{"compound": "KY₂CuS₄", "space_group": "Cmcm", "method": "DFT (r2SCAN)", "shear modulus [GPa]": 35, "Young's modulus [GPa]": 87}
{"compound": "Er₂Rh₁₂Ge₇", "space_group": "P6̄", "method": "DFT (r2SCAN)", "remark": "4f moments left out", "net magnetic moment [μB per atom]": 0.00}
{"compound": "SrCa₂UN₄", "space_group": "Fmm2", "method": "hybrid DFT (HSE06)", "theoretical least direct gap [eV]": 2.70}
{"compound": "In₅As₃Se₃", "space_group": "Pmm2", "method": "r²SCAN+rVV10", "formation energy [eV per atom]": -0.49}